PbHg₄SeTe₄ (Imm2, no. 44) by DFT (PBEsol) => energy of formation -0.15 eV per atom
Ti₃W₂Rh (I4/mmm, no. 139), I4/mmm ordered phase, 56% dissimilar pairs by DFT (r2SCAN) => energy of formation -0.28 eV per atom
wurtsalt ZnZrN₂ by PET-MAD-S 1.6 (machine-learned potential) => energy of formation -1.17 eV per atom
MgPd₅Cd₂ (I4/mmm, no. 139) by DFT (PBEsol) => energy of formation -0.45 eV per atom
brannerite-type ZnV2O6 (C2/m) by DFT (LDA) => energy of formation -2.54 eV per atom
In₄PAsBiSb (Pm, no. 6) by DFT (LDA) (remark: doubtful: it includes the strain energy of another functional's geometry) => energy of formation -0.06 eV per atom
MnAl₆Ge₂ (P6̄2m, no. 189) by DFT (PBEsol) => energy of formation -0.09 eV per atom
Hf2Si3N5 (I4/mmm) by DFT (r2SCAN) => energy of formation -0.68 eV per atom
CoNiGeSi₃ (R3m, no. 160) by r2SCAN-L => energy of formation -0.25 eV per atom
ScZr₄TiSi₄ (P4/m, no. 83) by DFT (PBEsol) => energy of formation -0.91 eV per atom
CsAlS₂ (R3̄m, no. 166) by RPA@r2SCAN => energy of formation -1.45 eV per atom
In₆GaAs₆Sb (R3m, no. 160) by DFT (PBEsol) => energy of formation -0.16 eV per atom
Hf₂Pd₂GaBi (P4̄m2, no. 115) by hybrid DFT (HSE06) => energy of formation -0.70 eV per atom
YAu4Ag2 (I4/mmm) by DFT (r2SCAN) => energy of formation -0.42 eV per atom
Ag₄Cu₃Al (I4/mmm, no. 139) by DFT (LDA) (remark: doubtful: it includes the strain energy of another functional's geometry) => energy of formation 0.02 eV per atom
Zr₃Ir₂PdZnIn₂ (Amm2, no. 38) by DFT (PBEsol) => energy of formation -0.69 eV per atom